{"compound": "In3SnO6", "space_group": "R-3, No. 148", "system": "compare: mixture", "method": "LDA against the same mixture relaxed again", "energy in LDA above the mixture of its competing phases [meV per atom]": 81}
{"compound": "Ni2Al2GeSi", "space_group": "Pnma", "system": "compare: mixture", "method": "LDA against the same mixture relaxed again", "energy in LDA above the mixture of its competing phases [meV per atom]": 14}
{"compound": "Pb4Bi2Te", "space_group": "R-3m, No. 166", "system": "compare: mixture", "method": "LDA against the same mixture relaxed again", "energy in LDA above the mixture of its competing phases [meV per atom]": 62}
{"compound": "potassium ferrate (K2FeO4)", "space_group": "Pnma, No. 62", "system": "compare: mixture", "method": "LDA against the same mixture relaxed again", "energy in LDA above the mixture of its competing phases [meV per atom]": -229}